Calculated properties

We ran PBEsol at r²SCAN's lattice on the Ti_Hf-N_i complex in monoclinic HfO2 (P2_1/c) (charge state +2, C1 symmetry) and found that its mean distance from N to 2 O neighbours (for the defect's N) is 1.362 Å.